Simulation summary

When gallium aluminum nitride (Ga5AlN6) (space group #8) (biaxially strained by -1.2% in the (001) plane) is calculated with HSE06@PBE, the calculated band gap is 3.66 eV.

We ran DFT-PBE on PdPt5GeSi5 (space group #6) and found that its calculated band gap is 0.00 eV.

We ran revPBE on vanadium molybdenum nitride (VMoN2) (space group #194) (using the MnMoN2 cell parameters) and found that its calculated band gap is 0.00 eV.

When lanthanum silver hafnium oxide (La2Ag2Hf3O10) (space group #139) (using the La2Ag2Ti3O10 cell parameters) is calculated with PBE+U, the calculated band gap is 2.05 eV.